First-principles data

crystal, space group, method, energy of formation [eV per atom]
BiNb6S8, P-3, r²SCAN, -1.1